Simulation summary

With r2SCAN+rVV10, we obtain for a rearranged, initially bare m-ZrO2(001) slab with O replaced at an areal density of 2.8 nm⁻² by 2 Br per O (1.07 nm² cell) (remark: a rebuilt layer, which a real surface needn't reach) a mean Bader charge per added bromine atom bonded to 2 Zr of -0.64 e and an average Br–Zr distance for added Br with 2 bonded Zr neighbours of 2.763 Å.
Calculations on N-covered Rh(100) at a coverage of 3.5 N atoms/nm², starting from the clean surface (1.15 nm² cell) with r2SCAN+rVV10 (remark: its electronic state is in doubt) yield a mean Bader charge per added nitrogen atom bonded to 4 Rh of -0.83 e and an average N–Rh distance for added N with 4 bonded Rh neighbours of 2.008 Å.
With r2SCAN+rVV10, we obtain for a fluorine-terminated rutile GeO2(110) slab (5.6 on-top and 5.6 bridge-site F per nm²) that has adsorbed 7.5 HF per nm² (1.07 nm² cell) (remark: a rebuilt layer, which a real surface needn't reach; sensitive to the slab's thickness) a mean Bader charge per added fluorine atom bonded to 1 Ge of -0.70 e and an average F–Ge distance for added F with 1 bonded Ge neighbours of 1.714 Å.
Calculations on β-Si3N4(10-10) with 4.5 NH2 and 4.5 NH per nm², after replacing 4.5 NH2 per nm² by Cl (1.32 nm² cell) with r2SCAN+rVV10 yield a mean Bader charge per added chlorine atom bonded to 1 Si of -0.79 e and an average Cl–Si distance for added Cl with 1 bonded Si neighbours of 2.056 Å.
With r2SCAN+rVV10, we obtain for HF-loaded (1.0 per nm²) GaN(10-10) with one NH2 bound to each top Ga and one H bound to each top N (0.99 nm² cell) a mean Bader charge per added hydrogen atom bonded to 1 N of 0.40 e and an average H–N distance for added H with 1 bonded N neighbours of 1.025 Å.
Calculations on hydroxylated α-Al2O3(1-102), with 4.1 terminal OH and 4.1 bridging OH per nm², after adsorbing 0.8 HF per nm² (1.22 nm² cell) with r2SCAN+rVV10 (remark: the starting surface has a lower form) yield a mean Bader charge per added hydrogen atom bonded to 1 O of 0.66 e and an average H–O distance for added H with 1 bonded O neighbours of 1.008 Å.
Calculations on initially bare Ge(100), with buckled dimers (p(2×2)), after adsorbing 12.5 N per nm² (1.28 nm² cell) with r2SCAN+rVV10 (remark: a rebuilt layer, which a real surface needn't reach) yield a ⟨Q_Bader⟩ for added N bound to 3 Ge, the highest of which is more than 0.6 Å above it of -1.58 e and a ⟨d(N–Ge)⟩ for added N with 3-fold Ge coordination and at least one bonded Ge more than 0.6 Å above it of 1.879 Å.
With r2SCAN+rVV10, we obtain for HCl-modified AlN(0001) (2.0 HCl adsorbed per nm², top Al initially 75% OH-capped and 25% H2O-capped) (1.00 nm² cell) (remark: a rebuilt layer, which a real surface needn't reach; the polar slab has an unscreened field; the starting surface has a lower form) a mean Bader charge per added chlorine atom bonded to 1 Al of -0.84 e and an average Cl–Al distance for added Cl with 1 bonded Al neighbours of 2.120 Å.